Calculated properties

Ni8PdS8 (Fm-3m) by DFT-r2SCAN -> magnetic moment 0.0 μB/atom
KLi4Cu3F12 (Im-3) by DFT-r2SCAN -> magnetic moment 0.1 μB/atom
Cs2PuI4Cl2 (C2/m) by r²SCAN+U -> magnetic moment 0.0 μB/atom
Ti8FeSi2 (Immm) by DFT-r2SCAN -> magnetic moment 0.0 μB/atom
Tl2MoCl6 (I4/mmm) by r²SCAN+U+rVV10 -> magnetic moment 0.0 μB/atom
YCo2RuC (P4/mmm) by DFT-r2SCAN -> magnetic moment 0.0 μB/atom
Cu4NiSi2S7 (P1) by DFT-r2SCAN -> magnetic moment 0.0 μB/atom
Na2YTiS4 (P2/m) by DFT-r2SCAN -> magnetic moment 0.1 μB/atom
WFe3Pt12 (P4/mmm) by DFT-r2SCAN -> magnetic moment 0.0 μB/atom
FeCu6Zn3 (P21/m) by DFT-r2SCAN -> magnetic moment 0.0 μB/atom
CdCrO3 (P-1) by r²SCAN+U -> magnetic moment 0.4 μB/atom
Li3Ce2NpSe6 (C2/m) by DFT-r2SCAN -> magnetic moment 0.0 μB/atom